## Ru on W's site in free-standing monolayer 2H-WSe2
r²SCAN+rVV10 results
remark: such values missed their lab check
E(2+/+) - E_VBM: -0.32 eV
E_CBM - E(2+/+): 2.02 eV
defect level ε(+2/+1) with respect to the vacuum level: -5.66 eV
E(+/0) - E_VBM: 0.53 eV
E_CBM - E(+/0): 1.18 eV
defect level ε(+1/0) with respect to the vacuum level: -4.82 eV

## isolated HfO2(100) slab of 3 cation layers cleaved from the bulk polar orthorhombic Pmn21 phase, Miller indices referred to a 3.4 × 5.1 × 3.8 Å cell, clean surface
PBEsol on r²SCAN+rVV10 geometries results
remark: not checked against measurements; it may have no barrier to the lower form; only metastable
γ_surf (mean of both faces): 2.02 J m⁻²
energy above the bulk monoclinic (P21/c) polymorph: 1747.2 meV per cation
absolute value of the vacuum-level discontinuity across the film: 0.00 eV

## splitting of surface-bound SiH3Cl into adsorbed SiH2Cl and one hydrogen adatom on the silicon-terminated (112) face of tetragonal MoSi2 precovered with 14.5 fluorine atoms per square nanometer, surface cell area 1.24 nm²
harmonic transition-state theory on optB88-vdW//rev-vdW-DF2 results
remark: the same calculation in rev-vdW-DF2 missed its lab check on clean surfaces' barriers; the surface itself rearranges; the layer has a lower arrangement that the search missed; the layer rearranges into a higher form than its reference, and a lower one may exist; may include a further rebuilding of the surface
log10 k_fwd (s⁻¹) at 200 °C: -2.7
log10 k_fwd (s⁻¹) at 300 °C: -0.1
log10 k_fwd (s⁻¹) at 400 °C: 1.7

## TiN(111) bearing a full monolayer of O on the next N sites, one third of them capped with H, vs. amorphous SiO2 at 4.1 OH/nm², initial uptake of HfCl4 after the inhibitor acetic acid (100 Pa; a layer with a one-molecule gap in each cell wherever it stays), at 10 Pa precursor
transition-state theory on optB88-vdW//r²SCAN+rVV10 (no better than guessing on published processes) results
remark: r2SCAN+rVV10 missed its lab check on sticking probabilities; first steps on ideal surfaces, not a film's selectivity; one patch of a glass that a learned potential made; the slab has a lower form; this approach missed its lab check on selectivity; uptake on SiO2 may be too low; uptake on oxidised TiN is rough
log10 of the uptake rate on oxidised TiN over that on SiO2 at 150 °C: 0.0

## substitutional indium impurity on a host site 2.3 Å below the stepped (10-15) face of ruthenium
BEEF-vdW on rescaled rev-vdW-DF2 geometries results
remark: the same calculation in rev-vdW-DF2 missed its lab check on pure metals
reaction energy of In-for-Ru substitution by InH3 gas, with 3/2 H2(g) and solid Ru as by-products: -1.13 eV
segregation energy relative to the equivalent site 3.9 Å below the surface (negative if this site is favored): -0.02 eV

## InGaZnO4 in a low-density amorphous state at 5.24 g/cm³, In atom (bonded to 5 O at 2.03 to 2.42 Å), no defects, quench #2
r2SCAN results
remark: such values missed their lab check, which had only other elements; a learned potential made the glass
indium-115 quadrupolar coupling C_Q: -319 MHz
quadrupolar asymmetry parameter ηQ: 0.65

## porous organosilicate glass (SiCOH) with a CH3:Si ratio of 2:3 (Si27C18O45H54 model), one N2 molecule, at the limiting aperture of a single model cell, centered 2.82 Å from the closest atom of the undeformed glass, with a nearest contact of 2.87 Å from diffusant N to network H
r²SCAN on r²SCAN+rVV10 geometries results
remark: not checked against measurements; the glass is a bond-switching model; a lower path may be missing; the top is approximate, as no saddle converged
percolation barrier for permeation through the glass, measured from the free gas: -0.02 eV
Ea for diffusion (highest transition state on the easiest route through the glass vs. the most stable site): 0.02 eV

## ZnO (zinc(II) oxide), As-on-O substitution, charge +1, spin 1, about C1 symmetry, nucleus: O with 4 Zn at 1.92 to 1.99 Å, 3.31 Å from the atom with the most spin
r²SCAN on HSE06 geometries results
CQ(¹⁷O): -1.05 MHz
Voronoi spin population of the atom: 0.052 electrons